First-principles data

Q: What does PBEsol give for NbTe4 in P4/mcc?
A: The lowest optical phonon at the zone centre (negative if imaginary) is 44.04 cm⁻¹.

Task: estimate the r2SCAN+D3(BJ)-ATM result for ordered Sn0.75Ge0.25O2 in P-4m2, No. 115 (under biaxial strain of -2% in the (110) plane).
Answer: lowest optical phonon at the zone centre (negative if imaginary) 47.74 cm⁻¹, mean electronic relative permittivity 3.739 and long-wavelength refractive index (mean over directions) 1.934

Q: What does PBEsol give for GaZn2Cd in P4/mmm, No. 123?
A: The lowest optical phonon at the zone centre (negative if imaginary) is 59.93 cm⁻¹.

Task: estimate the LDA result for TaIr in P4/mmm (+0.5% uniaxial strain along [100]).
Answer: lowest optical phonon at the zone centre (negative if imaginary) 129.3 cm⁻¹

Q: What does SevenNet-0 (machine-learned potential) give for SrPdZn4 in F-43m?
A: The lowest optical phonon at the zone centre (negative if imaginary) is 27.68 cm⁻¹.

Task: estimate the BEEF-vdW result for ZnPtV4 in P4/mmm, No. 123.
Answer: lowest optical phonon at the zone centre (negative if imaginary) 57.30 cm⁻¹

Q: What does rev-vdW-DF2 give for Ge2PtS2Te in P3m1, No. 156?
A: The lowest optical phonon at the zone centre (negative if imaginary) is -51.67 cm⁻¹.

Q: What does PET-OMAD-S (machine-learned potential) give for Ag2Zr in I4/mmm, No. 139?
A: The lowest optical phonon at the zone centre (negative if imaginary) is 141.8 cm⁻¹.

Task: estimate the MACE-MPA-0 (machine-learned potential) result for Ti4Zn in I4/mmm (+1.2% biaxial strain in the (100) plane).
Answer: lowest optical phonon at the zone centre (negative if imaginary) 104.9 cm⁻¹

Q: What does PET-OMat-S (machine-learned potential) give for TiYSi in P4/nmm, No. 129?
A: The lowest optical phonon at the zone centre (negative if imaginary) is 121.5 cm⁻¹.

Q: What does r2SCAN give for AlB3N3P in R3m, No. 160?
A: The lowest optical phonon at the zone centre (negative if imaginary) is 151.1 cm⁻¹.

Task: estimate the PBEsol result for Ga2AgCuSe2Te2 in P1, No. 1.
Answer: lowest optical phonon at the zone centre (negative if imaginary) 42.65 cm⁻¹